Relaxed structures from a DFT study of As on Ga's site at the P core of the 90° Shockley partial in GaP (F-43m)

They can include metastable forms and reference structures, such as a clean host or a free molecule. Learned potentials proposed many of the starting structures, and made any amorphous part.

The defect in the dipole's cell (AsGa287P288, charge -2), relaxed in r2SCAN:
576
Lattice="18.8726 -18.9398 0.0166 21.1277 18.9398 -0.0294 0 0 15.4207" pbc="T T T"
P 19.61 -16.187 0.046
Ga 21.817 -15.387 0.033
P 15.054 -13.031 0.037
P 21.732 -13.024 0.018
Ga 17.281 -12.236 0.03
P 17.267 -9.864 0.018
P 10.546 -9.817 0.015
Ga 19.497 -9.078 0.011
Ga 12.797 -9.04 0.007
P 19.543 -6.711 0.005
Ga 28.353 -5.987 0.005
Ga 8.265 -5.864 0.022
Ga 15.102 -5.895 0.003
P 34.792 -3.586 0.046
P 8.178 -3.505 0.021
Ga 3.664 -2.757 0.024
P 17.839 -0.406 -0.006
P 36.673 -0.425 0.024
Ga 1.056 0.39 0.038
Ga 36.258 3.527 0.039
Ga 16.003 3.61 -0.006
P 22.686 5.912 -0.01
P 29.425 5.877 0.018
P 16.071 5.952 -0.002
Ga 18.277 6.721 -0.01
Ga 24.928 6.697 -0.006
Ga 31.662 6.735 -0.006
P 18.296 9.07 -0.005
P 24.96 9.065 -0.003
Ga 13.874 9.833 0.018
Ga 20.514 9.842 -0.016
Ga 27.194 9.867 0.01
P 27.168 12.237 0
Ga 16.028 13.002 0.015
Ga 22.686 13.01 -0.008
P 22.584 15.369 -0.014
Ga 18.097 16.155 0.005
Ga 30.583 -2.859 0.143
P 3.307 -0.403 0.081
Ga 34.391 0.339 0.132
Ga 7.594 0.397 0.057
P 34.024 2.726 0.058
Ga 29.409 3.478 0.055
P 13.844 12.175 0.055
Ga 13.388 0.592 0.231
P 31.13 -0.652 0.502
Ga 11.165 0.59 1.296
P 11.775 -3.418 1.793
P 27.678 -0.465 1.845
Ga 23.426 0.396 1.84
P 10.55 2.834 1.826
P 25.035 -12.981 1.917
Ga 20.619 -12.242 1.945
P 13.903 -9.854 1.942
P 20.601 -9.876 1.936
P 27.219 -9.856 1.909
Ga 16.148 -9.067 1.946
Ga 22.815 -9.079 1.93
Ga 29.442 -9.123 1.92
P 29.443 -6.792 1.92
P 16.196 -6.692 1.944
P 22.851 -6.72 1.924
P 9.448 -6.612 1.945
Ga 18.444 -5.914 1.934
Ga 25.069 -5.943 1.915
Ga 11.711 -5.805 1.879
P 25.164 -3.584 1.907
P 18.576 -3.548 1.934
Ga 20.826 -2.751 1.915
Ga 27.379 -2.821 1.903
Ga 14.127 -2.692 1.903
P 21.153 -0.398 1.896
Ga 16.836 0.398 1.945
P 4.062 2.761 1.936
P 17.041 2.761 1.92
P 23.7 2.751 1.897
Ga 25.983 3.513 1.899
Ga 6.231 3.611 1.897
Ga 19.256 3.554 1.917
Ga 12.713 3.675 1.895
P 19.36 5.915 1.919
P 26.057 5.892 1.914
P 32.757 5.909 1.905
P 12.76 6.001 1.919
Ga 8.363 6.746 1.872
Ga 14.976 6.722 1.925
Ga 21.584 6.705 1.918
P 14.982 9.062 1.938
P 21.618 9.066 1.921
P 28.334 9.073 1.938
Ga 17.186 9.845 1.923
Ga 23.843 9.866 1.924
P 17.151 12.191 1.922
P 23.817 12.232 1.925
Ga 19.365 12.946 1.9
Ga 26.043 13.045 1.931
P 19.279 15.279 1.868
Ga 21.441 16.147 1.913
P 21.134 18.508 1.923
P 16.251 -16.223 2.01
Ga 18.472 -15.405 1.979
P 18.401 -13.035 1.955
Ga 13.89 -12.245 1.957
Ga 9.435 -9.006 1.956
Ga 31.634 -5.986 2.019
P 4.831 -3.529 1.96
Ga 7.059 -2.678 1.989
Ga 33.767 -2.709 2.005
P 14.639 -0.378 1.975
Ga 37.766 0.345 1.951
Ga 4.45 0.406 1.993
P 30.462 2.647 2.013
Ga 32.769 3.509 1.957
Ga 28.314 6.677 1.955
P 31.615 -3.654 2.095
P 33.336 -0.396 2.121
P 6.738 -0.323 2.107
Ga 29.897 0.313 2.197
P 11.317 -0.342 3.524
Ga 26.61 0.379 3.728
Ga 26.115 -9.108 3.84
P 26.123 -6.769 3.842
P 12.813 -6.62 3.84
Ga 28.345 -6.072 3.841
Ga 21.772 -5.919 3.85
P 28.352 -3.755 3.818
P 21.896 -3.558 3.843
Ga 24.124 -2.77 3.831
Ga 10.757 -2.634 3.773
P 24.397 -0.413 3.811
P 13.741 2.768 3.811
P 20.348 2.759 3.84
P 7.277 2.891 3.845
Ga 15.949 3.547 3.842
Ga 22.592 3.55 3.829
Ga 9.473 3.661 3.771
P 22.698 5.916 3.84
P 9.463 5.999 3.793
Ga 18.256 6.693 3.846
Ga 24.94 6.709 3.839
Ga 11.669 6.751 3.844
P 18.285 9.049 3.849
P 11.666 9.084 3.846
P 24.979 9.085 3.847
P 19.63 -16.193 3.888
Ga 21.833 -15.387 3.882
P 15.044 -13.02 3.881
P 21.734 -13.028 3.87
Ga 17.272 -12.237 3.876
Ga 23.938 -12.232 3.858
P 17.271 -9.865 3.868
P 23.906 -9.878 3.854
P 10.548 -9.835 3.881
Ga 19.499 -9.08 3.862
Ga 12.788 -9.014 3.862
P 19.547 -6.715 3.857
Ga 15.081 -5.867 3.868
Ga 8.337 -5.758 3.88
P 34.907 -3.636 3.855
P 15.182 -3.497 3.874
P 8.36 -3.347 3.884
Ga 3.639 -2.768 3.879
Ga 17.474 -2.737 3.859
P 36.952 -0.684 3.902
P 3.312 -0.41 3.879
P 17.83 -0.39 3.906
Ga 1.079 0.384 3.869
Ga 13.529 0.391 3.885
Ga 20.085 0.401 3.851
As 34.851 0.431 3.85
P 27.07 2.714 3.853
P 33.852 2.888 3.893
Ga 29.406 3.456 3.943
Ga 36.138 3.535 3.867
P 16.043 5.907 3.851
P 29.424 5.859 3.905
Ga 31.67 6.709 3.861
Ga 13.884 9.821 3.87
Ga 20.501 9.838 3.851
Ga 27.219 9.904 3.859
P 13.873 12.154 3.897
P 20.466 12.192 3.853
P 27.222 12.294 3.854
Ga 16.06 12.964 3.859
Ga 22.675 12.998 3.852
P 22.564 15.356 3.85
Ga 18.274 15.964 3.858
Ga 30.483 -2.902 4.022
Ga 7.728 0.585 4.106
P 29.938 -0.593 4.534
Ga 9.947 0.583 5.167
P 27.863 -0.588 5.471
P 33.601 -0.433 5.647
Ga 27.376 -2.892 5.727
Ga 33.811 -2.82 5.749
Ga 23.377 0.413 5.747
P 10.518 2.829 5.682
Ga 12.72 3.58 5.746
Ga 8.368 6.739 5.736
P 16.262 -16.221 5.782
Ga 18.482 -15.403 5.804
P 18.404 -13.032 5.802
P 25.035 -12.978 5.798
Ga 13.933 -12.197 5.805
Ga 20.623 -12.241 5.798
P 20.601 -9.875 5.791
P 27.224 -9.855 5.768
P 13.921 -9.822 5.791
Ga 16.163 -9.054 5.792
Ga 22.816 -9.079 5.779
Ga 29.44 -9.103 5.79
Ga 9.434 -9.009 5.809
P 29.446 -6.766 5.789
P 16.208 -6.688 5.784
P 22.852 -6.721 5.777
P 9.446 -6.616 5.807
Ga 25.072 -5.954 5.769
Ga 31.656 -6.011 5.836
Ga 18.452 -5.913 5.783
Ga 11.707 -5.807 5.787
P 4.807 -3.555 5.8
P 18.582 -3.552 5.776
P 25.158 -3.6 5.762
P 11.761 -3.416 5.783
Ga 20.828 -2.754 5.77
Ga 7.021 -2.692 5.794
Ga 14.084 -2.671 5.823
P 21.148 -0.402 5.775
Ga 4.295 0.397 5.84
Ga 16.683 0.405 5.827
Ga 37.849 0.36 5.783
P 4.056 2.765 5.797
P 17.021 2.758 5.776
P 23.678 2.764 5.765
Ga 19.249 3.544 5.766
Ga 6.234 3.613 5.794
Ga 25.946 3.551 5.752
Ga 32.863 3.669 5.821
P 12.749 5.935 5.757
P 19.355 5.908 5.774
P 26.043 5.918 5.776
P 32.805 6.013 5.831
Ga 14.959 6.699 5.78
Ga 21.582 6.696 5.769
Ga 28.301 6.699 5.808
P 14.977 9.045 5.795
P 21.615 9.056 5.779
P 28.329 9.086 5.793
Ga 17.187 9.825 5.781
Ga 23.841 9.854 5.777
P 17.163 12.17 5.783
P 23.809 12.217 5.78
Ga 19.375 12.94 5.812
Ga 26.033 13.027 5.777
P 19.297 15.276 5.839
Ga 21.462 16.151 5.796
P 21.217 18.518 5.81
P 31.653 -3.666 5.886
P 6.485 -0.378 5.866
P 14.388 -0.32 5.941
P 30.673 2.726 5.899
Ga 31.399 0.441 6.069
P 9.796 -0.366 7.376
Ga 26.853 0.388 7.524
Ga 10.404 -2.658 7.623
P 24.542 -0.407 7.604
Ga 34.57 0.388 7.609
Ga 9.489 3.632 7.626
P 19.627 -16.182 7.739
Ga 21.83 -15.38 7.736
P 15.064 -13.02 7.729
P 21.742 -13.015 7.726
Ga 17.293 -12.228 7.731
Ga 23.938 -12.189 7.713
P 17.272 -9.857 7.724
P 23.921 -9.838 7.708
Ga 19.502 -9.073 7.718
Ga 26.139 -9.067 7.694
Ga 12.797 -9.036 7.723
P 12.841 -6.658 7.697
P 19.546 -6.707 7.714
P 26.169 -6.713 7.698
Ga 28.39 -5.952 7.709
Ga 8.264 -5.863 7.737
Ga 15.101 -5.894 7.715
Ga 21.776 -5.916 7.705
P 21.903 -3.551 7.697
P 28.469 -3.586 7.689
P 34.845 -3.641 7.705
P 8.177 -3.504 7.735
P 15.229 -3.534 7.707
Ga 3.671 -2.759 7.75
Ga 17.498 -2.753 7.706
Ga 24.137 -2.755 7.679
P 17.833 -0.404 7.706
P 36.779 -0.43 7.713
Ga 20.064 0.404 7.686
P 27.102 2.737 7.655
P 34.057 2.738 7.706
P 7.328 2.781 7.701
P 20.333 2.759 7.699
P 13.81 2.89 7.7
Ga 36.296 3.544 7.706
Ga 16.002 3.61 7.704
Ga 22.576 3.556 7.691
P 22.684 5.916 7.703
P 29.425 5.874 7.737
P 9.459 5.973 7.657
P 16.071 5.951 7.708
Ga 11.671 6.718 7.681
Ga 18.278 6.719 7.705
Ga 24.925 6.701 7.706
Ga 31.655 6.747 7.745
P 11.67 9.055 7.688
P 18.297 9.069 7.715
P 24.958 9.068 7.711
Ga 13.878 9.824 7.722
Ga 20.516 9.838 7.718
Ga 27.193 9.868 7.722
P 20.488 12.186 7.736
P 27.167 12.239 7.713
Ga 16.058 12.952 7.701
Ga 22.692 13.006 7.717
P 22.592 15.364 7.725
Ga 18.14 16.137 7.715
P 10.543 -9.809 7.756
P 3.337 -0.402 7.816
Ga 1.103 0.398 7.785
Ga 7.593 0.397 7.769
Ga 29.412 3.474 7.771
P 13.857 12.169 7.756
Ga 30.699 -2.871 7.87
Ga 13.388 0.591 7.942
P 31.318 -0.574 8.35
Ga 11.165 0.591 9.006
P 33.338 -0.581 9.374
P 11.775 -3.417 9.505
P 27.696 -0.459 9.511
Ga 23.414 0.4 9.546
P 10.549 2.835 9.537
P 25.036 -12.979 9.627
P 20.609 -9.865 9.644
P 27.218 -9.858 9.619
Ga 22.824 -9.07 9.638
Ga 29.441 -9.134 9.627
P 29.437 -6.802 9.627
P 22.86 -6.712 9.631
Ga 18.443 -5.915 9.642
Ga 25.079 -5.936 9.622
Ga 11.711 -5.804 9.593
P 25.178 -3.575 9.606
P 18.574 -3.549 9.642
Ga 33.764 -2.903 9.646
Ga 20.823 -2.751 9.622
Ga 27.397 -2.821 9.606
Ga 14.126 -2.692 9.616
P 21.147 -0.398 9.604
P 4.063 2.764 9.648
P 17.039 2.762 9.632
P 23.695 2.753 9.606
Ga 32.84 3.432 9.644
Ga 25.977 3.517 9.611
Ga 6.232 3.613 9.608
Ga 19.254 3.556 9.631
Ga 12.713 3.675 9.606
P 32.782 5.848 9.64
P 19.358 5.916 9.635
P 26.052 5.895 9.626
P 12.761 6.002 9.628
Ga 8.363 6.744 9.582
Ga 14.978 6.723 9.635
Ga 21.583 6.702 9.636
P 14.984 9.064 9.648
P 21.621 9.061 9.647
P 28.333 9.075 9.65
Ga 17.188 9.853 9.641
Ga 23.844 9.866 9.641
P 17.148 12.205 9.649
P 23.82 12.231 9.647
Ga 19.35 12.995 9.644
Ga 26.046 13.046 9.647
P 19.242 15.353 9.647
Ga 21.432 16.163 9.64
P 16.311 -16.175 9.671
Ga 18.527 -15.378 9.671
P 18.418 -13.016 9.659
Ga 13.906 -12.259 9.66
Ga 20.635 -12.228 9.652
P 13.905 -9.865 9.652
Ga 16.15 -9.071 9.654
Ga 9.431 -8.997 9.681
P 16.195 -6.695 9.653
P 9.447 -6.605 9.664
Ga 31.634 -6.043 9.725
P 4.836 -3.529 9.682
Ga 7.063 -2.674 9.704
P 14.638 -0.377 9.687
Ga 4.464 0.411 9.722
Ga 16.835 0.398 9.658
Ga 37.766 0.405 9.657
P 30.483 2.661 9.744
Ga 28.307 6.68 9.666
P 21.123 18.524 9.653
P 31.597 -3.707 9.832
P 6.747 -0.32 9.826
Ga 29.864 0.357 9.966
P 11.318 -0.339 11.236
Ga 26.614 0.374 11.415
P 28.335 -3.772 11.524
P 21.896 -3.559 11.546
Ga 24.124 -2.77 11.531
Ga 10.76 -2.631 11.485
P 24.399 -0.413 11.505
P 36.606 -0.416 11.521
Ga 34.306 0.382 11.525
P 13.741 2.771 11.522
Ga 22.591 3.544 11.541
Ga 9.473 3.661 11.482
P 9.463 5.999 11.503
P 19.635 -16.179 11.603
Ga 21.839 -15.382 11.596
P 15.057 -13.027 11.589
P 21.735 -13.023 11.582
Ga 17.29 -12.236 11.586
Ga 23.939 -12.231 11.569
P 10.553 -9.854 11.591
P 17.272 -9.868 11.578
P 23.904 -9.879 11.564
Ga 19.501 -9.081 11.572
Ga 26.113 -9.113 11.551
Ga 12.79 -9.026 11.574
P 26.117 -6.774 11.551
P 19.546 -6.716 11.565
P 12.814 -6.628 11.551
Ga 28.339 -6.089 11.554
Ga 15.082 -5.872 11.579
Ga 21.772 -5.92 11.556
Ga 8.336 -5.749 11.593
P 34.824 -3.598 11.612
P 15.182 -3.501 11.584
P 8.363 -3.341 11.597
Ga 3.635 -2.763 11.594
Ga 17.475 -2.74 11.569
P 3.299 -0.405 11.597
P 17.83 -0.392 11.618
Ga 1.063 0.397 11.594
Ga 13.529 0.393 11.597
Ga 20.086 0.398 11.564
P 27.072 2.71 11.557
P 34.036 2.739 11.569
P 20.346 2.756 11.551
P 7.275 2.892 11.557
Ga 15.949 3.55 11.554
Ga 36.284 3.542 11.565
P 16.042 5.911 11.563
P 22.699 5.908 11.552
P 29.42 5.866 11.614
Ga 11.669 6.749 11.553
Ga 18.254 6.701 11.561
Ga 24.938 6.706 11.553
Ga 31.676 6.681 11.576
P 11.664 9.082 11.556
P 18.28 9.06 11.569
P 24.98 9.082 11.56
Ga 13.885 9.813 11.582
Ga 20.495 9.85 11.566
Ga 27.218 9.905 11.57
P 13.867 12.145 11.617
P 20.458 12.21 11.572
P 27.226 12.294 11.566
Ga 16.043 12.985 11.582
Ga 22.671 13.008 11.567
P 22.556 15.367 11.569
Ga 18.118 16.166 11.564
Ga 29.402 3.472 11.668
Ga 30.457 -2.921 11.759
Ga 7.735 0.588 11.822
P 29.879 -0.61 12.204
Ga 9.951 0.586 12.881
P 27.828 -0.618 13.162
Ga 27.349 -2.924 13.439
P 10.52 2.832 13.393
Ga 8.365 6.733 13.447
P 16.275 -16.185 13.537
Ga 18.501 -15.394 13.53
P 18.404 -13.027 13.519
P 25.031 -12.982 13.51
Ga 13.934 -12.226 13.523
Ga 20.623 -12.24 13.51
P 20.597 -9.876 13.502
P 27.216 -9.865 13.48
P 13.92 -9.845 13.5
Ga 16.161 -9.065 13.505
Ga 22.812 -9.083 13.49
Ga 29.432 -9.117 13.501
Ga 9.434 -9.006 13.509
P 29.426 -6.785 13.504
P 16.206 -6.697 13.494
P 22.842 -6.727 13.486
P 9.448 -6.613 13.511
Ga 25.06 -5.965 13.48
Ga 18.451 -5.917 13.493
Ga 11.708 -5.808 13.495
P 4.811 -3.554 13.507
P 18.584 -3.556 13.485
P 25.133 -3.612 13.466
P 11.764 -3.417 13.493
Ga 20.832 -2.758 13.479
Ga 33.707 -2.781 13.535
Ga 7.023 -2.688 13.504
Ga 14.086 -2.672 13.534
P 21.158 -0.406 13.483
P 33.399 -0.423 13.507
Ga 4.295 0.399 13.549
Ga 16.685 0.405 13.539
Ga 23.392 0.405 13.457
Ga 37.69 0.388 13.493
P 4.051 2.767 13.514
P 17.021 2.758 13.486
P 23.68 2.758 13.473
Ga 19.25 3.542 13.477
Ga 25.946 3.541 13.464
Ga 32.903 3.533 13.542
Ga 6.231 3.611 13.508
Ga 12.722 3.585 13.457
P 12.75 5.939 13.469
P 19.356 5.906 13.483
P 26.044 5.911 13.484
P 32.826 5.914 13.504
Ga 14.96 6.705 13.493
Ga 21.583 6.691 13.477
Ga 28.297 6.702 13.52
P 14.976 9.052 13.511
P 21.619 9.051 13.48
P 28.329 9.088 13.501
Ga 17.179 9.852 13.497
Ga 23.842 9.853 13.486
P 17.14 12.207 13.51
P 23.812 12.217 13.485
Ga 19.34 13.008 13.495
Ga 26.034 13.027 13.485
P 19.228 15.369 13.497
Ga 21.422 16.174 13.494
P 21.1 18.535 13.484
Ga 31.632 -6.03 13.554
P 31.589 -3.703 13.619
P 6.484 -0.376 13.575
P 30.657 2.711 13.593
P 14.389 -0.32 13.652
Ga 31.169 0.389 13.867
P 9.797 -0.367 15.086
Ga 10.405 -2.659 15.332
P 24.554 -0.415 15.317
Ga 26.875 0.373 15.255
Ga 9.489 3.633 15.337
Ga 23.928 -12.2 15.426
P 23.907 -9.852 15.42
Ga 26.123 -9.087 15.406
P 12.842 -6.661 15.403
P 26.14 -6.741 15.41
Ga 21.772 -5.92 15.417
P 21.901 -3.554 15.41
P 28.395 -3.648 15.403
P 15.232 -3.535 15.416
Ga 17.502 -2.755 15.417
Ga 24.135 -2.76 15.395
Ga 20.072 0.4 15.395
P 27.105 2.728 15.36
P 7.329 2.78 15.412
P 20.337 2.756 15.407
P 13.811 2.891 15.41
Ga 22.58 3.552 15.401
P 9.459 5.973 15.369
Ga 11.67 6.72 15.394
P 11.667 9.057 15.401
P 20.483 12.191 15.396
